According to transition-state theory with Eckart tunneling on ωB97M-V//ωB97X-D3(BJ), the vapor-phase ligand metathesis of TiH(CH3)Cl2 with SiH4 giving TiH2(CH3)Cl and SiH3Cl (remark: not checked against measurements) has a log10(k∞/k_coll) at 100 °C of -18.7, a log10(k∞/k_coll) at 200 °C of -15.6, a log10(k∞/k_coll) at 300 °C of -13.6 and a log10(k∞/k_coll) at 400 °C of -12.2.
According to transition-state theory with Eckart tunneling on ωB97M-V//ωB97X-D3(BJ), the gas-phase oxidative addition Ru(Me-amd)2(CO) + CH3CH2I → Ru(Me-amd)2(C2H5)I(CO) (Me-amd: N,N'-dimethylacetamidinate) (remark: this method missed its lab check on rates; may be far slower at low pressure; backside and radical paths weren't searched) has a log10(k∞/k_coll) at 100 °C of -15.7, a log10(k∞/k_coll) at 200 °C of -13.8, a log10(k∞/k_coll) at 300 °C of -12.5 and a log10(k∞/k_coll) at 400 °C of -11.5.
At the transition-state theory with Eckart tunneling on ωB97M-V//ωB97X-D3(BJ) level, the vapor-phase ligand metathesis of HfCl4 with BBr3 giving HfBrCl3 and BBr2Cl (remark: not checked against measurements) shows a log10(k∞/k_coll) at 100 °C of -6.3, a log10(k∞/k_coll) at 200 °C of -6.1, a log10(k∞/k_coll) at 300 °C of -6.0 and a log10(k∞/k_coll) at 400 °C of -5.9.
At the transition-state theory with Eckart tunneling on ωB97M-V//ωB97X-D3(BJ) level, the gas-phase proton-transfer reaction SiHCl3 + CH3SH → SiHCl2SCH3 + HCl (remark: this method missed its lab check on rates) shows a log10(k∞/k_coll) at 100 °C of -21.3, a log10(k∞/k_coll) at 200 °C of -17.9, a log10(k∞/k_coll) at 300 °C of -15.6 and a log10(k∞/k_coll) at 400 °C of -14.0.